Cs2Se2O5 (space group P1, no. 1), neutral vacant O site (site 4 of 5), 27-atom cell, μi = μi(pure element)
functional: AM05
remark: doubtful: it includes the strain energy of another functional's geometry
defect formation energy: 1.65 eV

CaMgRh2Ge2 (calcium magnesium rhodium germanide) (space group C2/m, no. 12), neutral vacant Ca site, 24-atom host supercell
functional: LDA
density of states within about 0.4 eV of the Fermi level: 0.472 states/eV per atom

ZrIn6 (space group Fm-3m)
functional: GGA-PBEsol
density of states within about 0.4 eV of the Fermi level: 0.542 states/eV per atom

CuGa2Te4 (copper gallium telluride) (space group I-42m, no. 121), (101)-oriented surface, t_film = 10.3 Å
functional: HISS
work function: 5.75 eV

KCr5Se8 (space group C2/m)
functional: LDA
largest spin moment on one atom: 3.346 μB

Bi2Sb2Se3Te3 (space group P2/m, no. 10), two-dimensional (2D) nanosheet, 2 layers thick
functional: LDA
electron affinity: 5.15 eV

VSn3S8 (vanadium tin sulfide) (space group R-3m, no. 166), neutral S-on-Sn antisite, 24-atom host supercell
functional: r²SCAN
mean outward shift of the defect site's first shell of neighbours: -0.037 Å
largest shift of a host atom: 0.363 Å

BaSr2Hf3O9 (barium strontium hafnium oxide) (space group P4/mmm, no. 123), neutral vacant Hf site (site 2 of 2), 30-atom cell, μi = μi(pure element)
functional: OFR2
remark: doubtful: it includes the strain energy of another functional's geometry
defect formation energy: 17.24 eV